HSE gives rhombohedral MgZn6S6Se (R3m) a theoretical band gap of 2.8 eV. GGA-PBEsol predicts that Ir3Ga2Al (P4/mmm) has a theoretical band gap of 0.0 eV. GGA-PBEsol gives cubic IrRbLiKH6 (F-43m) (remark: without LO-TO splitting) a maximum zone-center phonon frequency (no LO-TO splitting) of 2219 cm⁻¹. DD-RSH-CAM gives trigonal Y2CN2O2 (P-3m1) (+3% biaxial strain in the (0001) plane) a theoretical band gap of 6.0 eV. HISS+SOC predicts that rhombohedral ordered Na0.5Li0.5SnCl3 (R3) has a lowest Γ-point phonon frequency excluding acoustic modes (imaginary reported as negative) of 42.75 cm⁻¹. GGA-PBEsol predicts that monoclinic ordered Cs0.5Na0.5InBr2 (P2/m) has a hole effective mass m_h* harmonically averaged over directions of 0.884 m₀, a VRH shear modulus G of 6.23 GPa, a modulus of elasticity (Hill average) of 16.71 GPa, a Poisson's ratio ν_H in the Hill approximation of 0.342 and a longitudinal sound speed in the polycrystalline material of 2.521 km s⁻¹. HSE gives Mg3Zn3S4Te2 (P3m1) a theoretical minimum vertical band gap of 1.125 eV and a hole effective mass m_h* harmonically averaged over directions of 0.429 m₀. GGA-PBEsol predicts that rhombohedral Y3LaO6 (R3) has a formation enthalpy of -3.6 eV atom⁻¹. r2SCAN-L gives trigonal AlGaNAs (P3m1) a V/N of 16 Å3/atom. HSE predicts that monoclinic SnCu2MgTe3Se (Cm) has a V/N of 29 Å3/atom. r2SCAN+rVV10 predicts that orthorhombic PbSn3CaS5 (Imm2) has a formation enthalpy of -0.9 eV atom⁻¹. HSE predicts that orthorhombic ordered In0.25Al0.75Sb (Pmm2) has a V/N of 31 Å3/atom.